Calculated properties

Calculations on a (001) slab of Mg₂B₂₄C [P4̄n2, No. 118] (Mg termination above 2 B, from the bulk band edges) with DFT (r2SCAN) yield an electron affinity of 2.58 eV.

With hybrid DFT (HSE06), we obtain for the (10-10) surface of BaGeF6 [R-3m] (ending in F (out of 3 F) over 2 F (out of 3 F) and BaGe, from the bulk band edges) an electron affinity of 2.22 eV.

Calculations on a (100) slab of BaMgF₄ [Cmc2₁, No. 36] (BaMgF₄ termination above BaMgF₄, from the bulk band edges) with hybrid DFT (HSE06) yield an electron affinity of -0.76 eV.

With r2SCAN+rVV10, we obtain for a (112̄0) slab of CdAlSbTe [R3m, No. 160] (CdAlSbTe termination above CdAlSbTe, from the bulk band edges) an electron affinity of 3.69 eV.

Calculations on a (100) slab of Cs₂TlBr₅ [Pnma, No. 62] (half a layer of Cs termination above Cs, 3 Br, 3 Br, half a layer of Cs and Tl, from the bulk band edges) with hybrid DFT (HSE06) yield an electron affinity of 3.09 eV.

With DFT (r2SCAN), we obtain for the (010) surface of Sr4AlTaO8 [Cmmm] (ending in Sr2O2 over AlTaO4, from the bulk band edges) an electron affinity of -0.07 eV.

With hybrid DFT (HSE06), we obtain for the (031) surface of SrFe2OS2 [Pmmn] (ending in half a plane of O over 2 S, from the bulk band edges) an electron affinity of 3.46 eV.

Calculations on a (110) slab of FeHfSbO₆ [P4₂nm, No. 102] (3 O termination above Fe₂Hf₂Sb₂O₆, from the bulk band edges) with hybrid DFT (HSE06) yield an electron affinity of 5.39 eV.

With hybrid DFT (HSE06), we obtain for a (100) slab of CsOH·2H₂O [Pca2₁, No. 29] (OH termination above H and OH, from the bulk band edges) an electron affinity of 1.08 eV.

With DFT (r2SCAN), we obtain for the (101) surface of Mg2OS [Pmmn] (ending in S over MgO, from the bulk band edges) an electron affinity of 2.32 eV.

With hybrid DFT (HSE06), we obtain for the (010) surface of C10H8N14Zn [P-1] (ending in N (out of 3 N) over N (out of HN2), half a plane of H, HN (out of HN2), 2 N (out of 3 N) and H, from the bulk band edges) an electron affinity of 2.45 eV.

Calculations on the (10-1) surface of C10H12FeN6O2PdS4 [P-1] (ending in H over CN (out of CHN), N, 2 H, half a plane of C, 2 C, half a plane of H, H, C, N, CH (out of CHN) and HS, from the bulk band edges) with r2SCAN+rVV10 yield an electron affinity of 5.06 eV.

With r2SCAN+rVV10, we obtain for a (010) slab of K₆Si₂OS₆ [P2₁/c, No. 14] (K termination above S and K, from the bulk band edges) an electron affinity of 0.02 eV.

Calculations on a (100) slab of Co₂(OH)₃Cl [C2/m, No. 12] (Cl termination above OH, from the bulk band edges) with r2SCAN+U yield an electron affinity of 2.96 eV.

Calculations on a (010) slab of ZnGeN₂ [P2₁/c, No. 14] (ZnGeN₂ termination above ZnGeN₂, from the bulk band edges) with hybrid DFT (HSE06) yield an electron affinity of 3.59 eV.

With hybrid DFT (HSE06), we obtain for a (111) slab of HP2-SiS₂ (S termination above Si and 4 S, from the bulk band edges) an electron affinity of 3.54 eV.